Calculated properties

We ran OFR2 on PtBaNa2O4 in No. 119 and found that its heat of formation is -1.51 eV/atom. We ran r²SCAN+rVV10 on Mo2TiS4Se2 in No. 164 and found that its cell volume per atom is 19.2 Å³/atom. When SnCoLi2O4 in No. 10 is calculated with HISS, the calculated band gap is 4.60 eV. We ran DFT (PBEsol) on La2Zn3Ge in Pmm2 and found that its N(E) within ~0.2 eV of E_F is 0.930 states/eV per atom, its arithmetic mean of the Voigt and Reuss shear moduli is 35.33 GPa, its E_Hill is 90.36 GPa, its orientationally averaged unscreened plasma frequency is 2.967 eV, its direction-averaged ρλ is 16.96 10⁻¹⁶ Ω m² and its ν_H is 0.279. When BAl3N3P in No. 38 is calculated with vdW-DF2, the cell volume per atom is 11.7 Å³/atom. When RhLuF6 in No. 148 is calculated with DSH, the calculated lowest direct band-gap energy E_dir is 8.451 eV. When K2RbCsCl4 in No. 10 is calculated with hybrid DFT (HSE06), the calculated lowest direct band-gap energy E_dir is 6.177 eV, the arithmetic mean of the Voigt and Reuss shear moduli is 8.11 GPa, the E_Hill is 20.66 GPa, the ν_H is 0.274, the longitudinal wave velocity of the polycrystalline aggregate is 3.209 km/s and the speed of sound (shear waves, polycrystal) is 1.790 km/s. When barium tin tetrafluoride in No. 123 is calculated with SevenNet-l3i5 (machine-learned potential), the lowest optical phonon frequency at Γ (imaginary shown as negative) is -135.4 cm-1. When CuPdHfY in No. 216 is calculated with SevenNet-0 (machine-learned potential), the arithmetic mean of the Voigt and Reuss shear moduli is 24.23 GPa, the E_Hill is 67.38 GPa, the C11 is 126.2 GPa, the C12 is 90.59 GPa, the C44 is 29.77 GPa and the ν_H is 0.390. When Zr3LaN4 in No. 221 is calculated with DFT (PBEsol), the ρ is 7.318 g cm⁻³, the mean distance to the closest neighbouring atom is 2.369 Å, the unit-cell edge length a is 4.738 Å and the mean La-site bond distance (CN = 6) is 2.369 Å. When PtNb2 in No. 140 (at 6 GPa) is calculated with DFT (r2SCAN) (remark: without LO-TO splitting), the maximum zone-center phonon frequency (no LO-TO splitting) is 277 cm-1. We ran DFT (r2SCAN) on ZnLiY4 in No. 123 and found that its lowest optical phonon frequency at Γ (imaginary shown as negative) is 70.26 cm-1. When rhombohedral trinickel carbide (+2% uniaxial strain along [11-20]) is calculated with hybrid DFT (HSE06), the cell volume per atom is 9.6 Å³/atom. When MgZnK2F6 in Fm-3m (on the lattice of MgZnTl2F6) is calculated with DFT (r2SCAN) (remark: without LO-TO splitting), the maximum zone-center phonon frequency (no LO-TO splitting) is 476 cm-1. When B3As2N in No. 36 is calculated with mTASK, the m_e* is 0.31 mₑ. When Pb2CdSnSe4 in P2/m is calculated with mBEEF, the cell volume per atom is 27.3 Å³/atom. When wurtzite indium monoantimonide (-4.5% biaxial strain in the (0001) plane, other dimensions held) is calculated with hybrid DFT (HSE06), the calculated band gap is 0.67 eV. Measurements on unstrained InSb (sphalerite, F-43m) find a band gap of 0.17 eV (300 K, direct). When ZnCu2I4 in No. 121 (+2% uniaxial strain along [100], other dimensions held) is calculated with DFT (r2SCAN), the strain energy per atom is 1.261 meV atom⁻¹ and the σ_uniaxial (tensile > 0) is 0.630 GPa. When B4CO4 in I-4 is calculated with TASK, the hole conductivity effective mass (directional harmonic mean) is 1.988 mₑ. When ZnCdSeTe in No. 160 (on the lattice of HgZnSeTe) is calculated with hybrid DFT (HSE06), the calculated lowest direct band-gap energy E_dir is 0.850 eV. When Ba4SiGeO8 in No. 31 is calculated with PBE0-1/3, the cell volume per atom is 16.4 Å³/atom. We ran DFT (PBEsol) on IrLaGe3 in No. 107 and found that its cell volume per atom is 19.6 Å³/atom. We ran DFT (r2SCAN) on Bi2YLa in No. 166 (+0.5% biaxial strain in the (10-10) plane) and found that its lowest optical phonon frequency at Γ (imaginary shown as negative) is 81.43 cm-1. When ZnAgCuPt in No. 99 is calculated with hybrid DFT (HSE06), the N(E) within ~0.2 eV of E_F is 0.223 states/eV per atom, the average electron speed at the Fermi level is 11.61 10⁵ m/s, the arithmetic mean of the Voigt and Reuss shear moduli is 45.11 GPa, the E_Hill is 121.2 GPa, the C11 is 196.4 GPa and the C12 is 83.94 GPa. We ran HSE06+D3(BJ) on Sb2Se2Te in No. 160 (+1% uniaxial strain along [0001]) and found that its calculated band gap is 0.49 eV. We ran HSE12 on Al2Co2Ge in No. 164 (remark: without LO-TO splitting) and found that its maximum zone-center phonon frequency (no LO-TO splitting) is 384 cm-1. When MgBa2O3 in No. 164 is calculated with MACE-MPA-0 (machine-learned potential) (remark: doubtful: the cell is unstable against strain in DFT), the C11 is 69.77 GPa, the C12 is 95.84 GPa, the C13 is 47.26 GPa, the C33 is 144.3 GPa and the C44 is 41.90 GPa. When NiGeO3 in R-3 is calculated with DFT (PBEsol), the bulk modulus B_0 is 210 GPa. When CoRuVSi3 in No. 160 is calculated with r²SCAN+rVV10, the heat of formation is -0.33 eV/atom. We ran N12-SX on Ca2MgF6 in No. 162 (-3% uniaxial strain along [0001]) and found that its calculated band gap is 9.18 eV. We ran hybrid DFT (HSE06) on SrAgZnGa2 in I-4m2 and found that its heat of formation is -0.33 eV/atom. When Ba2AlBiO6 in Fm-3m is calculated with DFT (r2SCAN) (remark: doubtful: the gap is so narrow that the bands may be inverted), the hole conductivity effective mass (directional harmonic mean) is 1.006 mₑ.